According to r²SCAN+rVV10 and r²SCAN, Al2As3In in Cc has a Raman shift of the strongest line of 182 cm-1, a strongest Raman peak area as % of total spectral area of 26, a scattering efficiency of the most intense Raman band of 710 ×10⁻⁹ per cm per sr, a total Raman scattering efficiency of 2800 ×10⁻⁹ per cm per sr and an average high-frequency dielectric constant ε∞ of 9.20.
According to r2SCAN, FO3SeY in P21/c (at T = 300 K) has a κph ∥ a of 3.4 W/mK, a lattice thermal conductivity along the b axis of 2.8 W/mK and a c-axis lattice thermal conductivity of 2.7 W/mK.
At the r²SCAN + spin-orbit coupling level, n-type carriers in ordered Sn0.875Ge0.125O2 in Immm shows a max. power factor/τ (T = 300 K) of 1.9 ×10¹⁰ W/(m K² s), a max. power factor/τ (T = 600 K) of 5.4 ×10¹⁰ W/(m K² s) and a max. power factor/τ (T = 900 K) of 9.7 ×10¹⁰ W/(m K² s).
At the r²SCAN + spin-orbit coupling level, CuO3Ta in Pnma (remark: The undoped crystal's own electrons and holes change the coefficient by 10 μV/K or more up to 10¹⁸ per cm³ at 600 K and up to 10²⁰ at 900 K, and the second set's often at heavier doping and lower temperature too. Those values, of which some even have their sign reversed, hang on the gap, and on giving electrons and holes the same relaxation time. r2SCAN usually makes a gap too narrow. HSE06 gives these bands a gap of 2.03 eV; The holes are so heavy that they may hop rather than move in bands, which the calculation assumes) shows an undoped thermopower S at 600 K with relaxation time inversely proportional to the DOS of -724 uV/K and an undoped thermopower S at 900 K with relaxation time inversely proportional to the DOS of -518 uV/K.